* a-Ga2O3, Ga atom (with a share of the trapped electrons; neighbours O at 1.86, 1.88 and 2.12 Å; nearest metal Ga at 2.37 Å; 1.75 Å from the defect) at an O vacancy with one H 3.0 Å away (charge -1; as H on metal; the missing O was bonded to 3 Ga; the metals nearest to the vacant site are Ga at 1.0 Å, Ga at 1.8 Å, Ga at 2.5 Å, Ga at 3.0 Å and Ga at 3.2 Å): r2SCAN meta-GGA (remark: not checked against measurements; a learned potential made the glass; metals trap two of the electrons; includes a lasting rearrangement of the glass; without the cell's charged background, about 0.2 eV higher per unit of positive charge; with the core hole its sign may differ) Ga 1s XPS binding energy shift (initial-state approximation) referenced to the mean of all Ga sites in the defect-free film 0.07 eV, initial-state Ga 1s core-level binding energy shift relative to the same atom in the defect-free structure 0.32 eV
* amorphous In-Ga mixed oxide with a molar In-to-Ga ratio of 1:5, Ga atom (neighbours O at 1.91, 1.96, 1.98 and 2.05 Å; H at 1.58 Å; nearest metal Ga at 2.91 Å; 1.58 Å from the defect) at an O vacancy with one H 2.2 Å away (charge -1; as H on metal; the missing O was bonded to 3 Ga; the metals nearest to the vacant site are Ga at 1.5 Å, Ga at 1.6 Å, Ga at 2.2 Å, In at 3.2 Å and Ga at 3.4 Å): r2SCAN meta-GGA (remark: not checked against measurements; a learned potential made the glass; metals trap two of the electrons, and in HSE06 such forms are almost never as stable as charge +1; without the cell's charged background, about 0.2 eV higher per unit of positive charge; with the core hole its sign may differ) Ga 1s XPS binding energy shift (initial-state approximation) referenced to the mean of all Ga sites in the defect-free film -0.08 eV, initial-state Ga 1s core-level binding energy shift relative to the same atom in the defect-free structure -0.55 eV
* amorphous Ga-Zn mixed oxide with a molar Ga-to-Zn ratio of 2:1, Ga atom (bonded to 5 O; to 4 O without the defect; 2.42 Å from the defect) at interstitial H (charge -1; as a hydroxyl; nearest metals Ga at 2.4 Å, Ga at 2.5 Å, Ga at 2.6 Å, Ga at 2.8 Å and Zn at 3.0 Å): r2SCAN meta-GGA (remark: not checked against measurements; a learned potential made the glass; metals trap two of the electrons; includes a lasting rearrangement of the glass; without the cell's charged background, about 0.2 eV higher per unit of positive charge; with the core hole its sign may differ) Ga 1s XPS binding energy shift (initial-state approximation) referenced to the mean of all Ga sites in the defect-free film 0.10 eV, initial-state Ga 1s core-level binding energy shift relative to the same atom in the defect-free structure -0.59 eV
* amorphous Ga-Zn mixed oxide with a molar Ga-to-Zn ratio of 5:1, Ga atom (bonded to 4 O; to 5 O without the defect; 2.42 Å from the defect) at an O vacancy (charge +2; the missing O was bonded to 3 Ga and 1 Zn; nearest metals Zn at 2.3 Å, Ga at 2.4 Å, Ga at 2.5 Å, Ga at 2.6 Å and Ga at 3.2 Å): r2SCAN meta-GGA (remark: not checked against measurements; a learned potential made the glass; includes a lasting rearrangement of the glass; without the cell's charged background, about 0.2 eV higher per unit of positive charge; with the core hole its sign may differ) Ga 1s XPS binding energy shift (initial-state approximation) referenced to the mean of all Ga sites in the defect-free film 0.74 eV, initial-state Ga 1s core-level binding energy shift relative to the same atom in the defect-free structure 0.22 eV